With SevenNet-l3i5 (machine-learned potential), we obtain for a (010) slab of Mg<sub>2</sub>Ba<sub>3</sub>As<sub>4</sub> [C2/m, #12] (film thickness 9.1 Å) a specific surface energy of 0.55 J m-2.

With LDA, we obtain for a (11-20) slab of Ni<sub>2</sub>PtSi<sub>4</sub> [R-3m, #166] (film thickness 9.2 Å) (remark: doubtful: it includes the strain energy of another functional's geometry) a specific surface energy of 1.93 J m-2.

With optB88-vdW, we obtain for a (110) slab of La<sub>5</sub>CS<sub>4</sub> [I4/m, #87] (film thickness 12.9 Å) (remark: doubtful: it includes the strain energy of another functional's geometry) a specific surface energy of 0.99 J m-2.

With PBEsol, we obtain for a (11-20) slab of ZnLaSi [P6<sub>3</sub>/mmc, #194] (film thickness 6.3 Å) a specific surface energy of 1.41 J m-2.

Calculations on a (010) slab of ordered Rb<sub>0.5</sub>K<sub>0.5</sub>C [Pnma, #62] (film thickness 11.4 Å) with PET-MAD-S 1.6 (machine-learned potential) yield a specific surface energy of 0.27 J m-2.

With HSE06, we obtain for a (001) slab of InY<sub>2</sub>N [Cmcm, #63] (film thickness 12.0 Å) (remark: doubtful: it includes the strain energy of another functional's geometry) a specific surface energy of 0.95 J m-2.

With LDA, we obtain for the (100) surface of NiAl2 [C2/m] (12.8 Å film) a specific surface energy of 1.34 J m-2.

With PBEsol, we obtain for a (110) slab of PtRhGe [F-43m, #216] (film thickness 10.1 Å) a specific surface energy of 1.79 J m-2.

Calculations on a (100) slab of ordered Cd<sub>0.6</sub>Hg<sub>0.4</sub>Te [Imm2, #44] (film thickness 6.9 Å) with PET-OMat-S (machine-learned potential) yield a specific surface energy of 0.17 J m-2.

With BEEF-vdW, we obtain for a (11-20) slab of Al<sub>3</sub>Cu<sub>4</sub>Ag [P3m1, #156] (film thickness 4.1 Å) (remark: doubtful: it includes the strain energy of another functional's geometry) a specific surface energy of 1.15 J m-2.

With HSE06, we obtain for a (010) slab of ordered TiTa<sub>0.5</sub>Nb<sub>1.5</sub> [P-1, #2] (film thickness 10.7 Å) (remark: doubtful: it includes the strain energy of another functional's geometry) a specific surface energy of 2.37 J m-2.

With HSE06, we obtain for a (010) slab of ordered Cd<sub>0.8</sub>Hg<sub>0.2</sub>Se<sub>0.2</sub>Te<sub>0.8</sub> [Cm, #8] (film thickness 6.8 Å) a specific surface energy of 0.23 J m-2.

Calculations on a (10-11) slab of Pd<sub>2</sub>PtGe<sub>4</sub> [R-3m, #166] (film thickness 13.5 Å) with GAM (remark: doubtful: it includes the strain energy of another functional's geometry) yield a specific surface energy of 0.42 J m-2.

With PBEsol, we obtain for a (100) slab of Pd<sub>3</sub>Pt<sub>4</sub>Fe<sub>2</sub> [C2/m, #12] (film thickness 8.2 Å) a specific surface energy of 2.13 J m-2.

Calculations on the (100) surface of Hg3SeTe2 [I-4m2] (6.8 Å film) with PET-OMAD-S (machine-learned potential) yield a specific surface energy of 0.18 J m-2.

Calculations on a (11-20) slab of GaZnMg [P-6m2, #187] (film thickness 6.5 Å) with r2SCAN yield a specific surface energy of 0.90 J m-2.

Calculations on a (111) slab of vacancy-ordered double perovskite potassium hexachlorotitanate [Fm-3m] (d_slab = 22.5 Å) with TM (remark: doubtful: it includes the strain energy of another functional's geometry) yield a specific surface energy of 0.10 J m-2.

Calculations on a (110) slab of CuNiPd [I4mm, #107] (film thickness 5.6 Å) with vdW-DF-cx (remark: doubtful: it includes the strain energy of another functional's geometry) yield a specific surface energy of 2.36 J m-2.

Calculations on a (100) slab of AlCu<sub>2</sub>Ni [I4/mmm, #139] (film thickness 5.3 Å) with vdW-DF2 (remark: doubtful: it includes the strain energy of another functional's geometry) yield a specific surface energy of 1.20 J m-2.

With PBEsol, we obtain for the (100) surface of Mg2CuInS4 [I-42m] (5.6 Å film) a specific surface energy of 1.04 J m-2.

Calculations on a (100) slab of Co<sub>2</sub>YGe<sub>2</sub> [P4/nmm, #129] (film thickness 4.0 Å) with r2SCAN yield a specific surface energy of 1.55 J m-2.

In experiments on CdO (Fm-3m), the mean surface energy is 0.5 J/m² (rough surface enthalpy from heat of dissolution of powder, heat of solution calorimetry). With r2SCAN, we obtain for a (110) slab of CdO [I4/m, #87] (film thickness 12.8 Å) a specific surface energy of 0.48 J m-2.

Calculations on a (110) slab of Zn<sub>3</sub>TiSc<sub>2</sub> [P4/mmm, #123] (film thickness 9.1 Å) with HSE06 (remark: doubtful: it includes the strain energy of another functional's geometry) yield a specific surface energy of 1.60 J m-2.

Calculations on the (110) surface of ScNi2Ga [Fm-3m] (6.3 Å film) with r2SCAN yield a specific surface energy of 1.52 J m-2.

Calculations on a (001) slab of Sc<sub>3</sub>GeTe<sub>2</sub> [Fddd, #70] (film thickness 12.0 Å) with PET-OMAD-S (machine-learned potential) yield a specific surface energy of 1.43 J m-2.

With r2SCAN, we obtain for a (010) slab of CoFe<sub>3</sub>Mn [Cmmm, #65] (film thickness 9.9 Å) (remark: doubtful) a specific surface energy of 2.74 J m-2.

Calculations on a (010) slab of In<sub>2</sub>CdCu<sub>2</sub>Se<sub>5</sub> [Cm, #8] (film thickness 4.1 Å) with WC (remark: doubtful: it includes the strain energy of another functional's geometry) yield a specific surface energy of 0.43 J m-2.

With PET-OMAD-S (machine-learned potential), we obtain for a (10-11) slab of SnBr<sub>2</sub> [P6<sub>3</sub>/m, #176] (film thickness 8.1 Å) a specific surface energy of 0.12 J m-2.

Calculations on a (0001) slab of hexagonal YH<sub>3</sub>O<sub>3</sub> [P6<sub>3</sub>/m, #176] (film thickness 7.0 Å) with HSE06 yield a specific surface energy of 0.53 J m-2.

With r2SCAN, we obtain for a (001) slab of HgRb<sub>2</sub>GeSe<sub>4</sub> [I-42m, #121] (film thickness 17.3 Å) a specific surface energy of 0.62 J m-2.

Calculations on a (11-20) slab of BiInTe<sub>2</sub> [R3m, #160] (film thickness 8.8 Å) with HSE06 yield a specific surface energy of 0.21 J m-2.

With PET-OMat-S+D3(BJ) (machine-learned potential), we obtain for a (100) slab of AuAgCs<sub>2</sub>Cl<sub>2</sub>Br<sub>4</sub> [I4/mmm, #139] (film thickness 3.8 Å) a specific surface energy of 0.21 J m-2.